First-principles data

We ran GGA-PBE on cubic cesium calcium chloride (+1.5% (110) biaxial strain) (remark: without LO-TO splitting) and found that its highest Γ-point phonon frequency is 233 cm⁻¹.
When Al2PAs (Pmn21) is calculated with PBE+D3(BJ) (remark: without LO-TO splitting), the highest Γ-point phonon frequency is 436 cm⁻¹.
We ran rSCAN on TaMoIrAg (Pmm2) and found that its DOS within ~0.2 eV of EF is 0.705 states/eV per atom and its average Fermi velocity is 3.757 10⁵ m/s.
When Pb3Hf2SnO9 (Cm) is calculated with r²SCAN, the volume is 14.1 Å^3/atom.